First-principles data

Within HSE06, an Al-vacancy complex (v_Si–Al_Si) in diamond cubic elemental silicon (Fd-3m, #227) (charge -1, spin 1, about D3d symmetry, nucleus: Si with 3 Si at 2.35 to 2.41 Å and 1 Al at 2.76 Å, with the most spin, mean of 6 alike) (remark: the ground state is unsure; the isotropic part lacks core polarization) is found to have a principal ²⁹Si hyperfine value (smallest in size) of -77.0 MHz, a principal ²⁹Si hyperfine value (middle in size) of -77.4 MHz and a principal ²⁹Si hyperfine value (largest in size) of -109 MHz.